amorphous multicomponent oxide with In, Ga and Zn cations in a mole ratio of 3:1:1, O atom (bonded to 4 In; 2.65 Å from the defect) at an O vacancy (charge 0; the missing O was bonded to 2 In and 2 Zn; nearest metals Zn at 1.5 Å, In at 1.9 Å, In at 2.3 Å, Zn at 2.3 Å and Zn at 3.5 Å) / LAK on r2SCAN geometries (remark: such values missed their lab check; a learned potential made the glass; it may ionize in a larger cell) / ¹⁷O quadrupole coupling C_Q (eQV_zz/h): 3.22 MHz